Computed values

NiCoSi$_2$ (No. 26), at 12 gigapascals; PBE; distance from nickel to the furthest atom in its first coordination sphere: 2.686 Å; volume change: -5.829 %
AlB$_2$N$_3$ (No. 42); rVV10; cell volume per atom: 10 Å^3/atom
Cr5MnO12 (C2); PBE+U; a-axis lattice constant: 10.03 Å; unit cell dimension b: 9.240 Å; c-axis length: 5.612 Å; lattice parameter β (conventional cell): 110.8 degrees
Nb4SSe7 (P3m1); LDA (remark: doubtful: it includes the strain energy of another functional's geometry); formation energy from the elements: -0.9 eV per atom
CrNaSe$_2$ (No. 166); r2SCAN; highest spin moment of any atom: 3.182 μ_B; vs experiment: ordered moment 2.36 μB (for Cr, powder neutron diffraction)
SnMnSrBaO$_6$ (No. 156); PBEsol; highest spin moment of any atom: 2.474 μ_B
NiFeSb (F-43m); PBEsol (remark: not the ground state); elastic constant C$_{12}$: 115.1 GPa; elastic constant C$_{44}$: 34.70 GPa; highest spin moment of any atom: 2.848 μ_B; ν (Hill average): 0.399; v$_L$ (polycrystal): 4.494 km s⁻¹; transverse sound velocity v$_t$ of the polycrystalline aggregate: 1.843 km s⁻¹
Co4GeSi3 (R3), +2% uniaxial strain along [11-20]; PBE; c-axis length: 7.777 Å; density ρ: 7.132 g/cm3; avg. NN distance r$_{NN}$: 2.335 Å; shortest Co–neighbor distance in the first coordination shell: 2.316 Å; distance from cobalt to the furthest atom in its first coordination sphere: 2.835 Å; avg. transverse strain ε$_T$: -0.535 %
Al$_4$As$_3$Sb (No. 160), under biaxial strain of +1.2% in the (10$\bar{1}$0) plane; LDA; hole effective mass (harmonic mean over directions): 0.232 m0
SnGaFe$_6$ (No. 187), FM state; r2SCAN; net magnetic moment μ: 1.9 μB/atom
SnPbO$_2$ (No. 36), at 1.5 gigapascals; HSE06; computed smallest direct gap: 2.295 eV
Zr$_2$S$_3$Te (No. 156), under biaxial strain of -3% in the (0001) plane; PBE+D3(BJ); strain perpendicular to the (0001) plane: 1.359 %